Computed values

Compound  Space group  Case  Method  Remark  Result
CuGaSTe  No. 160  +2% uniaxial strain along [0001], other dimensions held  PBEsol  doubtful: the gap is so narrow that the bands may be crossed or inverted  theoretical energy band gap 0.02 eV
ordered Cd$_{0.5}$Zn$_{0.5}$WO$_{4}$  No. 3  -1.5% biaxial strain in the (010) plane  PET-OMat-S (machine-learned potential)  -  cell volume per atom 12.3 Å^3/atom
In2Ga3As5  C2  -  PBEsol  -  shortest center-to-vertex distance in the Ga coordination polyhedron 2.452 Å; distance from gallium to the furthest atom in its first coordination sphere 2.470 Å
Cd$_{5}$ZnS$_{3}$Se$_{3}$  No. 156  +1% biaxial strain in the (0001) plane  HSE06@PBE  -  theoretical energy band gap 1.52 eV
BiSbSe$_{3}$  -  nanosheet  PBEsol  -  average nearest-neighbor distance 2.804 Å; distance between the outermost atomic planes 6.935 Å; length of lattice vector a 4.047 Å; length of lattice vector b 7.031 Å; mean first-shell distance ⟨R⟩ for the Se site 2.914 Å
ordered ZrS$_{1.5}$Se$_{0.5}$  -  nanosheet, on the lattice of Sn2S3Se  LDA  -  valence band maximum below the vacuum level 6.31 eV
GaAl$_{2}$N$_{3}$  No. 156  -  LDA  -  electron effective mass m* 0.30 mₑ
MoTe$_{2}$  -  nanosheet, +0.8% uniaxial strain in its plane, at right angles to a shortest lattice vector  PBEsol  -  valence band maximum below the vacuum level 4.95 eV